Calculated properties

| compound | system | method | remark | initial-state Zn 1s binding-energy shift (relative to its element's mean in the defect-free film) [eV] | initial-state Zn 1s binding-energy shift (relative to the same atom without the defect) [eV] |
|---|---|---|---|---|---|
| In-Zn-O in the amorphous phase (In:Zn at. ratio 1:3) | Zn atom (bonded to 3 O; to 4 O without the defect; 3.38 Å from the defect) at an O vacancy holding two H (charge +2; as one H on metal and a hydroxyl; the missing O was bonded to 4 Zn; nearest metals Zn at 1.9 Å, Zn at 1.9 Å, Zn at 2.1 Å, Zn at 3.2 Å and Zn at 3.4 Å) | r²SCAN | not checked against measurements; a learned potential made the glass; without the cell's charged background, about 0.2 eV higher per unit of positive charge; with the core hole its sign may differ | 1.25 | 0.77 |
| In-Zn-O in the amorphous phase (In:Zn at. ratio 1:5) | Zn atom (bonded to 4 O; 3.56 Å from the defect) at an O vacancy with one H 2.6 Å away (charge +1; as H on metal; the missing O was bonded to 1 In and 3 Zn; the metals nearest to the vacant site are Zn at 2.4 Å, Zn at 2.6 Å, Zn at 2.7 Å, In at 2.9 Å and Zn at 3.1 Å) | r²SCAN | not checked against measurements; a learned potential made the glass; includes a lasting rearrangement of the glass; without the cell's charged background, about 0.2 eV higher per unit of positive charge; with the core hole its sign may differ | 0.24 | 0.05 |
| amorphous 1:3:2 indium-gallium-zinc oxide | Zn atom (bonded to 4 O; 2.69 Å from the defect) at an O vacancy holding two H (charge +2; as one H on metal and a hydroxyl; the missing O was bonded to 2 Ga and 2 Zn; nearest metals Zn at 1.5 Å, Ga at 1.9 Å, Zn at 2.2 Å, Ga at 2.3 Å and Ga at 3.3 Å) | r²SCAN | not checked against measurements; a learned potential made the glass; without the cell's charged background, about 0.2 eV higher per unit of positive charge; with the core hole its sign may differ | 0.30 | 0.04 |
| amorphous In-Zn oxide (In:Zn = 1:1) | Zn atom (bonded to 5 O; to 4 O without the defect; 3.13 Å from the defect) at an O vacancy (charge 0; the missing O was bonded to 2 In and 2 Zn; nearest metals In at 1.4 Å, Zn at 1.7 Å, In at 2.6 Å, Zn at 2.7 Å and Zn at 3.0 Å) | r²SCAN | not checked against measurements; a learned potential made the glass; it may ionize in a larger cell; with the core hole its sign may differ | 0.18 | 0.07 |
| Ga-Zn-O in the amorphous phase (Ga:Zn at. ratio 1:2) | Zn atom (bonded to 4 O; 1.97 Å from the defect) at an O vacancy (charge +2; the missing O was bonded to 1 Ga and 2 Zn; nearest metals Zn at 2.0 Å, Ga at 2.0 Å, Zn at 2.2 Å, Ga at 3.2 Å and Zn at 3.2 Å) | r²SCAN | not checked against measurements; a learned potential made the glass; includes a lasting rearrangement of the glass; without the cell's charged background, about 0.2 eV higher per unit of positive charge; with the core hole its sign may differ | -0.19 | 0.34 |
| amorphous 2:1:3 indium-gallium-zinc oxide | Zn atom (bonded to 4 O; 2.75 Å from the defect) (the higher in shift of 2 such) at interstitial H (charge +1; as a hydroxyl; nearest metals In at 2.5 Å, Zn at 2.6 Å, In at 2.6 Å, Zn at 2.7 Å and Zn at 2.8 Å) | r²SCAN | not checked against measurements; a learned potential made the glass; without the cell's charged background, about 0.2 eV higher per unit of positive charge; with the core hole its sign may differ | 0.33 | 0.09 |
| Ga-Zn-O in the amorphous phase (Ga:Zn at. ratio 1:1) | Zn atom (bonded to 3 O; to 4 O without the defect; 1.79 Å from the defect) at an O vacancy (charge 0; the missing O was bonded to 1 Ga and 2 Zn; nearest metals Ga at 1.5 Å, Zn at 1.6 Å, Zn at 1.8 Å, Zn at 2.9 Å and Zn at 3.8 Å) | r²SCAN | not checked against measurements; a learned potential made the glass; with the core hole its sign may differ | 0.36 | 0.92 |
| amorphous Ga-Zn oxide (Ga:Zn = 1:5) | Zn atom (bonded to 4 O; 2.45 Å from the defect) at interstitial H (charge -1; as a hydroxyl; nearest metals Ga at 2.4 Å, Zn at 2.4 Å, Zn at 2.8 Å, Zn at 3.0 Å and Zn at 3.1 Å) | r²SCAN | not checked against measurements; a learned potential made the glass; metals trap two of the electrons, and in HSE06 such forms are almost never as stable as charge +1; includes a lasting rearrangement of the glass; without the cell's charged background, about 0.2 eV higher per unit of positive charge; with the core hole its sign may differ | -0.02 | -0.16 |
| In-Zn-O in the amorphous phase (In:Zn at. ratio 1:2) | Zn atom (bonded to 4 O; 3.11 Å from the defect) at interstitial H (charge -1; as H on metal; nearest metals In at 1.9 Å, In at 2.0 Å, Zn at 2.8 Å, In at 2.9 Å and Zn at 3.1 Å) | r²SCAN | not checked against measurements; a learned potential made the glass; usually not the lowest form at this charge; without the cell's charged background, about 0.2 eV higher per unit of positive charge; with the core hole its sign may differ | -0.15 | 0.05 |
| amorphous In-Ga-Zn oxide (In:Ga:Zn = 1:3:6) | Zn atom (neighbours O at 2.01, 2.01 and 2.02 Å; H at 1.75 Å; nearest metal Ga at 2.86 Å; 1.75 Å from the defect) at an O vacancy holding two H (charge 0; as two H on metals; the missing O was bonded to 1 Ga and 3 Zn; nearest metals Ga at 1.6 Å, Zn at 2.1 Å, Zn at 2.2 Å, Zn at 2.7 Å and Zn at 3.4 Å) | r²SCAN | not checked against measurements; a learned potential made the glass; with the core hole its sign may differ | 0.89 | 0.66 |
| amorphous Ga-Zn oxide (Ga:Zn = 5:1) | Zn atom (bonded to 5 O; to 4 O without the defect; 3.19 Å from the defect) at interstitial H (charge -1; as a hydroxyl; nearest metals Ga at 2.3 Å, Zn at 2.4 Å, Ga at 2.6 Å, Ga at 3.1 Å and Zn at 3.2 Å) | r²SCAN | not checked against measurements; a learned potential made the glass; metals trap two of the electrons; without the cell's charged background, about 0.2 eV higher per unit of positive charge; with the core hole its sign may differ | 0.02 | 0.11 |
| amorphous In-Ga-Zn oxide (In:Ga:Zn = 3:1:1) | Zn atom (bonded to 4 O; 2.37 Å from the defect) at interstitial H (charge +1; as a hydroxyl; nearest metals Zn at 2.4 Å, Zn at 2.4 Å, In at 2.7 Å, In at 2.9 Å and Ga at 3.0 Å) | r²SCAN | not checked against measurements; a learned potential made the glass; without the cell's charged background, about 0.2 eV higher per unit of positive charge; with the core hole its sign may differ | -0.18 | -0.07 |